Calculated properties

Ga on Zr's site next to a vacancy of O in monoclinic ZrO2 (P21/c) (charge +2, spin 1/2, on the O site with 3 Zr at a mean 2.09 Å, about C1 symmetry, nucleus: Zr with 6 O at 2.02 to 2.20 Å, 2.18 Å from the atom with the most spin) was studied in PBEsol on HSE06 geometries (remark: the isotropic part is numerically unsure by about 3 MHz; the isotropic part lacks core polarization), where its isotropic hyperfine parameter a for zirconium-91 equals 10.1 MHz.